DFT results

Within r2SCAN meta-GGA, C14 NbMn<sub>2</sub> is found to have an average 400–700 nm optical absorption per particle volume for a small spherical nanoparticle in water of 11.0 μm² per μm³. Within r2SCAN meta-GGA, Rb<sub>2</sub>Zn<sub>3</sub>S<sub>4</sub> (Ibam) is found to have a mass density of 3.81 g/cm³, a ΔE vs. competing phases of -25 meV per atom and a cohesion energy of 3.13 eV/atom. Sc<sub>3</sub>FeAl<sub>3</sub>Ge<sub>2</sub> (P-62m) was studied in r2SCAN meta-GGA, where its mass density equals 4.53 g/cm³, its ΔE vs. competing phases equals -27 meV per atom, its cohesion energy equals 4.61 eV/atom and its DOS at E<sub>F</sub> equals 0.16 per eV per atom. Within r2SCAN+rVV10, strontium trisulfide (SrS<sub>3</sub>) (Aea2) is found to have a mass density of 3.11 g/cm³, a ΔE vs. competing phases of 22 meV per atom and a cohesion energy of 4.02 eV/atom. CdBe<sub>2</sub>Te<sub>3</sub> (Cmc2<sub>1</sub>) was studied in HSE06 hybrid DFT, where its average volume per atom equals 25.9 Å3/atom. Mg2CdS3 (Fdd2) was studied in r2SCAN meta-GGA, where its modulus of rigidity equals 20 GPa and its E equals 53 GPa. Within derived from AMSET without the carriers' screening of phonons (r2SCAN's bands fitted to HSE06's, with spin-orbit coupling), and from the phonons' Boltzmann equation (r2SCAN+rVV10), MgHgTe<sub>2</sub> (I-42d) (temperature: 600, bands: hse06, carriers: electrons, doping: 19) is found to have a dimensionless figure of merit at 600 K, optimised over electron concentration, with the phonon thermal conductivity scaled from 300 K of 0.421. Within r2SCAN meta-GGA, Ta<sub>2</sub>NiB<sub>2</sub> (Immm) is found to have a mass density of 13.36 g/cm³, a cohesion energy of 7.32 eV/atom and a DOS at E<sub>F</sub> of 0.42 per eV per atom.